Computed values

| Compound | System | Method | Remark | Spacing between cation layers 1 and 2 (counted from the surface, mean of both faces) [Å] | Spacing between cation layers 2 and 3 (counted from the surface, mean of both faces) [Å] |
|---|---|---|---|---|---|
| a free-standing (111) film of 5 cation layers cut from cubic (fluorite, Fm-3m) CeO2 | with 5 HF taken up on each face per 51 Å² cell | r²SCAN+rVV10 | not checked against measurements | 3.129 | 3.134 |